Calculations on orthorhombic Be3S2Se [Cmc21] with HSE06 yield a theoretical least direct gap of 4.40 eV, a theoretical band gap with spin-orbit coupling of 4.32 eV, a density of 3.10 g/cm³ and an energy above competing phases of 15 meV/atom. Calculations on tetragonal KLaPb4Se6 [I41/amd] with HSE06 yield a theoretical least direct gap of 1.50 eV. With HSE06, we obtain for Rb2YF5 [Pnma] a theoretical least direct gap of 8.94 eV. Calculations on triclinic Be2Cl3CsI3Li [P1] with r2SCAN+rVV10 yield a theoretical least direct gap of 5.07 eV.